Computed values

DFT (PBEsol) run on Zn4TeSe2S in P-42m finished: longitudinal wave velocity of the polycrystalline aggregate = 4.397 km s⁻¹, polycrystalline shear wave velocity = 2.326 km s⁻¹, elastic Debye temperature θD = 272.6 K
DFT-LDA run on In4SbP3 in P-43m finished: longitudinal wave velocity of the polycrystalline aggregate = 4.351 km s⁻¹, polycrystalline shear wave velocity = 2.296 km s⁻¹, elastic Debye temperature θD = 254.5 K
PET-OMat-S (machine-learned potential) run on In2Ga3P2As3 in Cm finished: longitudinal wave velocity of the polycrystalline aggregate = 4.647 km s⁻¹, polycrystalline shear wave velocity = 2.675 km s⁻¹, elastic Debye temperature θD = 303.5 K
DFT (PBE) run on In3GaAs2Sb2 in Fmm2 finished: longitudinal wave velocity of the polycrystalline aggregate = 3.757 km s⁻¹, polycrystalline shear wave velocity = 2.107 km s⁻¹, elastic Debye temperature θD = 221.5 K
DFT (PBEsol) run on Ba2ZrTaO6 in Fm-3m finished: longitudinal wave velocity of the polycrystalline aggregate = 6.324 km s⁻¹, polycrystalline shear wave velocity = 3.516 km s⁻¹, elastic Debye temperature θD = 481.9 K
MEAM (force field) run on Pd in Fm-3m finished: longitudinal wave velocity of the polycrystalline aggregate = 4.673 km s⁻¹, polycrystalline shear wave velocity = 2.035 km s⁻¹, elastic Debye temperature θD = 279.3 K [experimental value: longitudinal speed of sound 4372 m/s (polycrystal, 293 K), transverse speed of sound 1900 m/s, or 1.9 km/s (fcc), Debye temperature 270 K (fcc)]
DFT (PBEsol) run on KTl2Li3I3Br3 in Cm finished: longitudinal wave velocity of the polycrystalline aggregate = 2.522 km s⁻¹, polycrystalline shear wave velocity = 1.320 km s⁻¹, elastic Debye temperature θD = 141.8 K
DFT (PBEsol) run on Mg3ZnCd2S3Se3 in P31m finished: longitudinal wave velocity of the polycrystalline aggregate = 4.490 km s⁻¹, polycrystalline shear wave velocity = 2.107 km s⁻¹, elastic Debye temperature θD = 243.6 K
PET-MAD-S 1.6 (machine-learned potential) run on In2Al4Ga2As5N3 in Pm finished: longitudinal wave velocity of the polycrystalline aggregate = 5.542 km s⁻¹, polycrystalline shear wave velocity = 3.083 km s⁻¹, elastic Debye temperature θD = 385.3 K
MACE-MPA-0+D3(BJ) (machine-learned potential) run on Al4As3P in P-43m finished: longitudinal wave velocity of the polycrystalline aggregate = 6.463 km s⁻¹, polycrystalline shear wave velocity = 3.306 km s⁻¹, elastic Debye temperature θD = 393.2 K
r2SCAN meta-GGA run on B1 lead(II) sulfide finished: longitudinal wave velocity of the polycrystalline aggregate = 3.657 km s⁻¹, polycrystalline shear wave velocity = 2.061 km s⁻¹, elastic Debye temperature θD = 228.3 K [experimental value: longitudinal speed of sound 3460 m/s (NaCl type), transverse speed of sound 1900 m/s (300 K, ultrasonic pulse-echo), Debye temperature 227 K (cubic, single crystal)]
PET-OMat-S (machine-learned potential) run on zinc-blende gallium antimonide finished: longitudinal wave velocity of the polycrystalline aggregate = 4.032 km s⁻¹, polycrystalline shear wave velocity = 2.393 km s⁻¹, elastic Debye temperature θD = 253.8 K [experimental value: longitudinal speed of sound 4.3 km/s, transverse speed of sound 2.52 km/s, Debye temperature 265 K (bulk value)]
PET-OMAD-S (machine-learned potential) run on In3GaSb4 in P-43m finished: longitudinal wave velocity of the polycrystalline aggregate = 3.532 km s⁻¹, polycrystalline shear wave velocity = 1.939 km s⁻¹, elastic Debye temperature θD = 200.7 K
PET-OMat-S+D3(BJ) (machine-learned potential) run on SnSi3Ge2N8 in Pm finished: longitudinal wave velocity of the polycrystalline aggregate = 7.453 km s⁻¹, polycrystalline shear wave velocity = 4.121 km s⁻¹, elastic Debye temperature θD = 598.0 K
MACE-MPA-0 (machine-learned potential) run on antiperovskite Sr3SnO in Pm-3m finished: longitudinal wave velocity of the polycrystalline aggregate = 4.461 km s⁻¹, polycrystalline shear wave velocity = 2.770 km s⁻¹, elastic Debye temperature θD = 301.3 K
PET-MAD-S 1.6+D3(BJ) (machine-learned potential) run on rock-salt CaS in Fm-3m finished: longitudinal wave velocity of the polycrystalline aggregate = 6.741 km s⁻¹, polycrystalline shear wave velocity = 4.032 km s⁻¹, elastic Debye temperature θD = 468.5 K
GFN1-xTB (tight binding) run on zinc-blende InP in F-43m finished: longitudinal wave velocity of the polycrystalline aggregate = 4.748 km s⁻¹, polycrystalline shear wave velocity = 2.379 km s⁻¹, elastic Debye temperature θD = 265.9 K [experimental value: longitudinal speed of sound 5.13 km/s (zincblende, 300 K), transverse speed of sound 3.1 km/s, Debye temperature 321 K (zincblende, 0 K)]
DFT (PBEsol) run on zinc-blende cadmium telluride in F-43m finished: longitudinal wave velocity of the polycrystalline aggregate = 3.210 km s⁻¹, polycrystalline shear wave velocity = 1.544 km s⁻¹, elastic Debye temperature θD = 159.2 K [experimental value: longitudinal speed of sound 3.08 km/s, transverse speed of sound 1.7 km/s (zincblende, 300 K), Debye temperature 163 K (sphalerite, 0 K)]
DFT (PBEsol) run on rock-salt zinc(II) oxide finished: longitudinal wave velocity of the polycrystalline aggregate = 6.307 km s⁻¹, polycrystalline shear wave velocity = 3.113 km s⁻¹, elastic Debye temperature θD = 485.4 K [experimental value: ZnO (P63mc): longitudinal speed of sound 6.4 km/s (300 K), transverse speed of sound 2.72 km/s; ZnO (wurtzite, P63mc): Debye temperature 415.8 K (single crystal, 293 K, from elastic constants, ultrasonic pulse)]
DFT (PBEsol) run on Ga5P4As in Cm finished: longitudinal wave velocity of the polycrystalline aggregate = 5.822 km s⁻¹, polycrystalline shear wave velocity = 3.399 km s⁻¹, elastic Debye temperature θD = 409.5 K
DFT (PBEsol) run on Mg2CdZn3O6 in P31m finished: longitudinal wave velocity of the polycrystalline aggregate = 5.929 km s⁻¹, polycrystalline shear wave velocity = 2.720 km s⁻¹, elastic Debye temperature θD = 394.0 K
GFN1-xTB (tight binding) run on SnGeSi10 in Pm finished: longitudinal wave velocity of the polycrystalline aggregate = 6.915 km s⁻¹, polycrystalline shear wave velocity = 3.788 km s⁻¹, elastic Debye temperature θD = 443.3 K
PET-OMat-S (machine-learned potential) run on zinc-blende SiGe finished: longitudinal wave velocity of the polycrystalline aggregate = 6.134 km s⁻¹, polycrystalline shear wave velocity = 3.737 km s⁻¹, elastic Debye temperature θD = 438.9 K
MACE-MPA-0 (machine-learned potential) run on MgCr2Se4 in Fd-3m finished: longitudinal wave velocity of the polycrystalline aggregate = 4.396 km s⁻¹, polycrystalline shear wave velocity = 2.034 km s⁻¹, elastic Debye temperature θD = 242.1 K